Computed values

Si(111):H (one H per top Si atom) plus 6.9 nm⁻² of extra H, recoil ejection of H from the surface, kick along the outward normal to the H atom, which has 1 H-Si bond to the surface and is outermost, 1.15 nm² cell at 0 K, one trajectory after a recoil of 4.243 eV | r2SCAN molecular dynamics | max. H restoring force: 2.75 eV/Å | vertical distance risen by H at the point of strongest force: 0.97 Å | emission angle with respect to the normal at the moment the hydrogen escapes the surface: 82 ° | kinetic energy of H parallel to the surface at the moment of escape: 0.22 eV | lattice kinetic energy as the departing H atom clears the slab: 0.09 eV | maximum displacement magnitude among slab atoms when the H recoil has just cleared the surface: 0.90 Å